CCSD(T)//ωB97X-D3(BJ) predicts that the gas-phase dissociation GaMe2(SiCl3) → GaMe2 + SiCl3 (remark: not checked against measurements) has a bond dissociation energy (BDE) at 0 K of 3.18 eV.

B2GP-PLYP-D3(BJ)//ωB97X-D3(BJ) gives the gas-phase dissociation TePhCl → TePh + Cl (remark: not checked against measurements) a bond dissociation energy (BDE) at 0 K of 2.55 eV.

B2GP-PLYP-D3(BJ)//ωB97X-D3(BJ) predicts that the gas-phase dissociation AsMe2(tBu) → AsMe2 + tBu (remark: not checked against measurements) has a bond dissociation energy (BDE) at 0 K of 2.43 eV.

PBE0-D3(BJ)//ωB97X-D3(BJ) gives the gas-phase dissociation RuH(hfac)(CO)2 → RuH(hfac)(CO) + CO (hfac: hexafluoroacetylacetonato) (remark: not checked against measurements) a bond dissociation energy (BDE) at 0 K of 2.48 eV.

r²SCAN-D4//ωB97X-D3(BJ) predicts that the gas-phase dissociation TeMe(NiPr2) → Te(NiPr2) + CH3 (remark: not checked against measurements) has a bond dissociation energy (BDE) at 0 K of 1.77 eV.

B2GP-PLYP-D3(BJ)//ωB97X-D3(BJ) gives the gas-phase dissociation Mn(OH)(Me-amd) → Mn(Me-amd) + OH (Me-amd: N,N'-dimethylacetamidinato) (remark: not checked against measurements) a bond dissociation energy (BDE) at 0 K of 4.42 eV.

CCSD(T)//ωB97X-D3(BJ) predicts that the gas-phase dissociation HfCpBr2 → HfBr2 + Cp (remark: not checked against measurements) has a bond dissociation energy (BDE) at 0 K of 4.70 eV.

CCSD(T)//ωB97X-D3(BJ) gives the gas-phase dissociation Mg(SiMe3)Cl → MgCl + SiMe3 (remark: not checked against measurements) a bond dissociation energy (BDE) at 0 K of 2.48 eV.

PBE0-D3(BJ)//ωB97X-D3(BJ) predicts that the gas-phase dissociation SeH(hmds) → SeH + hmds (hmds: bis(trimethylsilyl)amido) (remark: not checked against measurements) has a bond dissociation energy (BDE) at 0 K of 2.51 eV.

r²SCAN-D4//ωB97X-D3(BJ) gives the gas-phase dissociation Pd(NH2)(acac) → Pd(NH2) + acac (acac: acetylacetonato) (remark: not checked against measurements) a bond dissociation energy (BDE) at 0 K of 3.20 eV.

B2GP-PLYP-D3(BJ)//ωB97X-D3(BJ) predicts that the gas-phase dissociation SbMe2(NEt2) → SbMe2 + NEt2 (remark: not checked against measurements) has a bond dissociation energy (BDE) at 0 K of 2.22 eV.

CCSD(T)//ωB97X-D3(BJ) predicts that the gas-phase dissociation Sb(SiMe3)Cl2 → SbCl2 + SiMe3 (remark: not checked against measurements) has a bond dissociation energy (BDE) at 0 K of 2.54 eV.